La2Mg3Al in R-3m by DFT-r2SCAN → atomic volume 26 Å³ per atom